{"formula": "Fe2Pt", "sg": "C2/m", "xc": "r2SCAN", "field gradient Vzz (Pt) [×10²¹ V/m²]": -3.80, "field gradient's asymmetry (Pt)": 0.64}
{"formula": "Fe3AlC", "sg": "R-3m", "xc": "r²SCAN with spin–orbit coupling", "orbital moments (spins along c, Fe) [μB]": 0.059, "orbital moments (spins along c, Al) [μB]": -0.003, "orbital moments (spins along a, Al) [μB]": 0.001}
{"formula": "Sc5Co2Sn", "sg": "I4/mcm", "xc": "r2SCAN", "mean Bader charge (Sc) [e]": 1.38, "mean Bader charge (Co) [e]": -2.17, "mean Bader charge (Sn) [e]": -2.55}
{"formula": "Sc4MgIr2Ga", "sg": "R-3m", "xc": "r2SCAN", "field gradient Vzz (Ir) [×10²¹ V/m²]": -1.15, "field gradient's asymmetry (Ir)": 0.00}
{"formula": "IrNiRuTa", "sg": "Pmmm", "case": "Vac_Ir×, iridium chemical potential at its upper limit", "xc": "r2SCAN", "remark": "ends as Ru on Ir's site, 4.6 Å from a vacancy of Ru", "change of net moment [μB]": 0.0}
{"formula": "AuBaP", "sg": "P2_13", "xc": "r²SCAN+rVV10", "quadrupole coupling size (Au) [MHz]": 796, "highest NQR line (Au) [MHz]": 398}
{"formula": "Cl6CuKV", "sg": "C2", "xc": "r²SCAN with spin–orbit coupling", "magnetic anisotropy constant [MJ/m³]": 0.016, "magnetic anisotropy energy [meV per magnetic atom]": 0.012}
{"formula": "Na4Fe2O5", "sg": "P21/c", "xc": "r²SCAN with spin–orbit coupling", "magnetic anisotropy constant [MJ/m³]": 0.069}
{"formula": "AuMn3Ti4", "sg": "P4/mmm", "xc": "r²SCAN with spin–orbit coupling", "magnetic anisotropy constant [MJ/m³]": 0.19, "magnetic anisotropy energy [meV per magnetic atom]": 0.045}
{"formula": "NbO2", "sg": "P21/c", "case": "F on O's site, site 4e at 0.4 0.2 0.61, in the growth that favours it most", "xc": "r²SCAN with HSE06 band edges", "remark": "further charges may be stable", "formation energy with Fermi level in mid gap [eV]": 0.00}
{"formula": "ordered Mg0.5Cd0.5Te", "sg": "Amm2", "xc": "r²SCAN+rVV10", "rms displacement at 298 K (Te, a) [Å]": 0.139, "rms displacement at 298 K (Te, b) [Å]": 0.149, "rms displacement at 298 K (Te, c) [Å]": 0.153}
{"formula": "tetragonal MgSiAs2 (001)/cubic Ge (100), lattice match 2", "xc": "HSE06", "remark": "this method missed its lab check", "conduction offset (film less substrate) [eV]": -0.03}
{"formula": "Mg4Te3S", "sg": "Pmm2", "xc": "r²SCAN+rVV10", "rms displacement along one axis at 0 K (Mg) [Å]": 0.063, "rms displacement along one axis at 0 K (Te) [Å]": 0.044, "rms displacement along one axis at 0 K (S) [Å]": 0.056}
{"formula": "Al2CS", "sg": "I-42d", "case": "Mg_Al", "xc": "DD-RSH-CAM", "transition level above valence band (+1/0) [eV]": 0.59, "transition level below conduction band (+1/0) [eV]": 2.32}
{"formula": "Ba2FO3Sc", "sg": "I4mm", "case": "Cl_O, 2a position (0, 0, 0.48), optimal growth conditions for forming this defect", "xc": "r²SCAN with HSE06 band edges", "remark": "further charges may be stable", "formation energy with Fermi level at valence band top (charge +1) [eV]": -2.50, "formation energy with Fermi level at valence band top (charge 0) [eV]": 2.25}
{"formula": "La5NO2S4", "sg": "C2/m", "case": "S_N, at the chemical potential limit most favorable to the defect", "xc": "r²SCAN with HSE06 band edges", "remark": "further charges may be stable", "formation energy with Fermi level in mid gap [eV]": -0.11}